Simulation summary

compound; symmetry; case; method; remark; formation energy [eV per atom]
Ru₂Ge; P6₃/mmc; -; PBEsol; -; 0.08
In₃AuCu; P2/m; -; N12; doubtful: it includes the strain energy of another functional's geometry; 0.00
BTl₃Al₃Sb₇; R3m; -; SevenNet-l3i5 (machine-learned potential); -; 0.14
LiSrAs; P6₃/mmc; -; RPA@r²SCAN; doubtful: it includes the strain energy of another functional's geometry; -1.19
PdPt₂Ca₃Sr; R-3m; R-3m order with 50% unlike pairs; PBEsol; -; -0.70
Ni₄WHf₂Ge₄; Immm; -; AM05; doubtful: it includes the strain energy of another functional's geometry; -0.46
TiWCo9Cu; R3m; -; PBEsol; -; -0.04
Zr₃NbSe₆Te₂; P3m1; -; PET-OMAD-S (machine-learned potential); doubtful: it includes the strain energy of another functional's geometry; -1.00